Computed values

| Formula | System | Method | Remark | Result |
|---|---|---|---|---|
| amorphous In-Ga-Zn oxide (In:Ga:Zn = 10:1:1) | O atom (bonded to 3 In and 1 Ga; 3.41 Å from the defect) at interstitial H (charge +1; as a hydroxyl; nearest metals In at 2.6 Å, In at 2.6 Å, Ga at 2.7 Å, In at 3.1 Å and Zn at 3.2 Å) | DFT (r2SCAN) | not checked against measurements; a learned potential made the glass; without the cell's charged background, about 0.2 eV higher per unit of positive charge; with the core hole its sign may differ | initial-state chemical shift of the O 1s binding energy from its mean in the defect-free film 0.77 eV; O 1s binding energy shift in the initial-state approximation, relative to the same atom without the defect 0.55 eV |
| amorphous SiO2 with 4.1 OH per nm² | reaction [C4H10O3P]* + Ru(dmbd)(CO)3 → [C4H10O3P]Ru(dmbd)(CO)2* + CO (Ru(dmbd)(CO)3 = tricarbonyl(2,3-dimethylbutadiene)ruthenium) at a full inhibitor layer of butylphosphonic acid (bound by BuPO3H2 + OH* → PC4H10O3* + H2O; 3.4 per nm²), 1.45 nm² cell, gas at 10 Pa | transition-state theory on rev-vdW-DF2//r2SCAN+rVV10 | not checked against measurements; one patch of a glass that a learned potential made; the slab has a lower form; with estimated vibrations | Arrhenius-form activation energy for release of the gaseous product from the surface at 250 °C 0.21 eV; log10(k_des/s⁻¹) of the gaseous product at 250 °C 11.2 |
| nitrogen substituting for oxygen in amorphous indium zinc oxide with In:Zn = 5:1 | O site originally coordinated by two Zn at 1.87 and 1.91 Å and one In at 2.03 Å | hybrid DFT (HSE06) | a learned potential made the glass; not checked against measurements, and a related check on crystals missed; a single hole may be bound too weakly; one site in one model | (0/+) thermodynamic transition level below the conduction band edge 0.14 eV; (-/0) thermodynamic transition level below the conduction band edge -0.05 eV; (0/+) thermodynamic transition level above the valence band edge 1.89 eV; (-/0) thermodynamic transition level above the valence band edge 2.08 eV |
| amorphous In-Zn-O with In:Zn = 1:1 | O atom (bonded to 1 In and 2 Zn at 1.94 to 2.08 Å), pristine, quenched model 2 | HSE06 on r2SCAN geometries | such values missed their lab check; a learned potential made the glass | NQCC C_Q for ¹⁷O 3.48 MHz |